## CaP<sub>2</sub>RhRu in I-4m2, No. 119, lattice fixed to that of SrRuRhP<sub>2</sub>
LAK results
mean density of states in a window of roughly ±0.2 eV centred on E<sub>F</sub>: 0.305 states/eV per atom

## CdSe in Fm-3m, No. 225, (001)-plane biaxial strain: -1%
optB88-vdW results
mean density of states in a window of roughly ±0.2 eV centred on E<sub>F</sub>: 0.333 states/eV per atom
mean magnitude of the group velocity on the Fermi surface: 3.916 10⁵ m/s
total energy per atom referenced to zero strain: 1.789 meV/atom
average in-plane stress (tensile positive): -1.236 GPa

## Cu<sub>3</sub>Pt in Pm-3m, No. 221
mBEEF results
mean density of states in a window of roughly ±0.2 eV centred on E<sub>F</sub>: 0.481 states/eV per atom
mean magnitude of the group velocity on the Fermi surface: 5.637 10⁵ m/s

## Mo3SiGe5 in C2
r2SCAN meta-GGA results
calculated density: 8.500 g/cm^3
average nearest-neighbour interatomic distance: 2.614 Å
a: 4.764 Å
b-axis lattice constant: 8.269 Å
lattice parameter c: 6.736 Å
cell angle beta (conventional cell): 90.20 degrees

## HfTiW4 in F-43m
WC results
remark: doubtful: it includes the strain energy of another functional's geometry
E<sub>f</sub>: -0.06 eV atom⁻¹

## Au<sub>2</sub>Pd<sub>2</sub>SbSn in R3m, No. 160
r2SCAN meta-GGA results
c-axis resistivity–mean free path product: 20.73 10⁻¹⁶ Ω m²

## Al<sub>2</sub>STe<sub>2</sub> in I4<sub>1</sub>md, No. 109
MACE-MPA-0 (machine-learned potential) results
lowest optical phonon frequency at Γ (imaginary shown as negative): 47.25 1/cm

## HfAuLi2 in F-43m
SevenNet-l3i5 (machine-learned potential) results
bulk modulus K: 82 GPa

## Hg<sub>2</sub>Li<sub>2</sub>PSb in R3m, No. 160, uniaxial strain ε = -1.5% along [1-100]
r2SCAN meta-GGA results
average transverse strain: 0.449 %

## Ag<sub>2</sub>AlSr in R-3m, No. 166
HSE06 hybrid DFT results
theoretical bandgap energy: 0.00 eV

## In2Ga3N2As3 in Imm2
DFT-LDA results
remark: doubtful: it includes the strain energy of another functional's geometry
E<sub>f</sub>: -0.12 eV atom⁻¹

## Al4NP3 in Amm2
DFT (PBEsol) results
lowest optical phonon frequency at Γ (imaginary shown as negative): 91.50 1/cm